Simulation summary

[GGA-PBEsol] rutile polymorph of TiO₂, (100) film at +3% biaxial strain, space group Pnn2 (remark: not checked against measurements): strain energy E_strain relative to the zero-stress cell = 48.7 meV per formula unit, average in-plane normal stress (positive in tension) = 8.0 GPa